Computed values

diamond cubic silicon, As interstitial, charge 0, spin 1/2, about Cs symmetry, nucleus: Si with 1 As at 2.27 Å and 3 Si at 2.28 to 2.37 Å, 2.27 Å from the atom with the most spin / HSE06 (remark: the isotropic part lacks core polarization) / Si-29 contact hyperfine constant 3.86 MHz / b(²⁹Si) (A∥ = a + 2b) -10.5 MHz